Calculated properties

Sr₂Cu₂BiSb [C2/m, monoclinic] by r²SCAN → mean distance from Bi to its 3 nearest neighbours 2.682 Å, mean distance from Sb to its 3 nearest neighbours 2.594 Å
Ge₄BiSb₃S₄Te₆ [Cm, monoclinic] by rev-vdW-DF2 → mean distance from Bi to its 3 nearest neighbours 3.106 Å, mean distance from Sb to its 3 nearest neighbours 2.781 Å